| Crystal | Space group | Functional | Calculated band gap [eV] | expt. |
|---|---|---|---|---|
| TlScThF8 | Amm2 | HSE06 | 5.05 | - |
| YCuOSe | P4/mmm | r2SCAN+rVV10 | 1.05 | YCuOSe (P4/nmm): optical gap = 2.58 eV (polycrystal, bulk sample) |
| half-Heusler HfPtPb | F-43m | r2SCAN+rVV10 | 0.87 | - |
| NiCu6Sn2 | P3m1 | r2SCAN | 0.00 | - |
| Yb7As3 | P6_3mc | r2SCAN | 0.00 | - |
| LuAgPb | P-62m | r2SCAN | 0.00 | - |
| AgBSeS | I2_12_12_1 | r2SCANh | 2.74 | - |
| gadolinium hydride oxide | Pnma | PBE | 2.66 | - |
| lithium tetrahydridoborate | R3m | r2SCAN | 6.68 | - |
| Tl3Ge2F11 | Immm | HSE06 | 6.18 | - |
| potassium tetrafluoroaurate(III) | I4/mcm | DD-r2SCANH with spin-orbit coupling | 7.79 | - |
| double perovskite Ba2ScNbO6 | - | r2SCAN | 3.22 | - |